Crystal	Space group	Case	Functional	Remark	Result
Nb5Se4	I4/m, no. 87	r2SCAN structure	PBEsol + Boltzmann transport with a constant mean free path	the same calculation in r2SCAN missed its lab check	apparent carrier density from the size of the mean Hall coefficient at 295 K 2.58 ×10²² cm⁻³; Hall mobility at 295 K per nm of mean free path 1.15 cm²/(V s)
(MeCp)Ir(CHD)–purge–H2–purge sequence for thermal ALD of Ir on Ir(111)	-	doses: 10 Pa for 2 s then 100 Pa for 10 s, with 5 s purges, chd: 1,3-cyclohexadiene	a mean-field microkinetic model on RPBE//rev-vdW-DF2 (worse than guessing on published processes)	this model missed its lab check; the model has no sink for the precursor's carbon, so any that stays limits growth; no growth of Ir; that may be false, as this functional puts deposition too far uphill	net Ir growth per cycle (100 °C) 0.00 atoms/nm²; net Ir growth per cycle (200 °C) 0.00 atoms/nm²; net Ir growth per cycle (300 °C) 0.00 atoms/nm²; net Ir growth per cycle (400 °C) 0.00 atoms/nm²
gas-phase dissociation HfCp2Cl2⁺ → HfCpCl2⁺ + Cp	-	-	ωB97M-V//ωB97X-D3(BJ)	not checked against measurements	dissociation energy at 0 K 2.30 eV
the reaction CH3NCH* → CH2NCH* + H* on Si-terminated CoSi2(111)	-	-	optB88-vdW//rev-vdW-DF2	the same calculation in rev-vdW-DF2 missed its lab check	activation barrier from the adsorbed reactant 1.34 eV
baddeleyite-type HfO2	-	complex formed by a silicon substitutional on hafnium and the oxygen self-interstitial, charge +1, at a 3-fold site of O, C1 symmetry, atom: the defect's O, with 1 O, 1 Si and 1 Hf as neighbours	DFT-r2SCAN	-	single-atom (Einstein) wavenumber (stiffest axis, with all other atoms held) 775 cm-1; single-atom (Einstein) wavenumber (middle axis, with all other atoms held) 506 cm-1; single-atom (Einstein) wavenumber (softest axis, with all other atoms held) 266 cm-1
the gas-phase dissociation Ir(CO)4 → Ir(CO)3 + CO	-	-	r2SCAN-D4//ωB97X-D3(BJ)	not checked against measurements	bond dissociation energy at 0 K 1.64 eV
a-InGaZnO4 obtained at a quenching rate of 3 K ps⁻¹	-	O atom (of a hydroxyl; neighbours Ga at 1.97 Å (which has 5 O), In at 2.14 Å (5 O); H at 0.987 Å; 0.99 Å from the defect) at an O vacancy holding two H (charge +2; as one H on metal and a hydroxyl; the missing O was bonded to 3 In and 1 Zn; nearest metals In at 2.1 Å, In at 2.1 Å, In at 2.6 Å, Zn at 2.7 Å and Ga at 3.2 Å)	r2SCAN ΔSCF	a learned potential made the glass; without the cell's charged background, about 0.2 eV higher per unit of positive charge	core-level O 1s binding-energy shift (relative to its element's mean in the defect-free film) 1.16 eV
bare W(110) substrate	-	ordered monolayer of the phosphonic acid C12H27O3P (R-PO(OH)2 → RPO3* + H2, R = dodecyl), 4.72 molecules per nm², 1 per cell	BEEF-vdW on rev-vdW-DF2 geometries	not checked against measurements	reaction energy per molecule (from the uncoated surface and the gas, negative if favourable) -3.72 eV; work function of the uncoated surface 5.07 eV
wurtzite GaN	P6_3mc, no. 186	chromium substitutional on gallium, in its lowest form at each charge	HSEsol	not checked against measurements	lowest principal value of the elastic dipole (positive if it expands the crystal) (charge 0) -1.3 eV; middle principal value of the elastic dipole (positive if it expands the crystal) (charge 0) 0.3 eV; highest principal value of the elastic dipole (positive if it expands the crystal) (charge 0) 5.3 eV
an isolated pair of neutral Tc and Sb atoms	-	lowest electronic state found, spin-unrestricted	scalar-relativistic r2SCAN	-	net number of unpaired spins (1.5 Å apart) 2; net number of unpaired spins (1.6 Å apart) 2; net number of unpaired spins (1.8 Å apart) 2; net number of unpaired spins (2 Å apart) 2
process SbO(g) + e⁻ → Sb(g) + O⁺(g) + 2e⁻	-	-	PBE0-D3(BJ)//ωB97X-D3(BJ)	not checked against measurements	thermochemical threshold energy at 0 K 17.84 eV
organosilicate glass (SiCOH) with two methyl groups to three Si (modelled as Si27C18O45H54)	-	one CO molecule, at one cell's bottleneck, centred 2.22 Å from the nearest atom of the undisturbed glass, closest contact C to H 2.38 Å	transition-state theory on r2SCAN+rVV10	not checked against measurements; the glass is a bond-switching model; a lower path may be missing; the top is approximate, as no saddle converged; uncertain by an order of magnitude or more; a real film may be far more permeable	log10 of the permeability in mol/(m s Pa) (that cell's, dilute gas, 25 °C) -15.2; log10 of the permeability in mol/(m s Pa) (that cell's, dilute gas, 200 °C) -14.7; log10 of the permeability in mol/(m s Pa) (that cell's, dilute gas, 400 °C) -14.4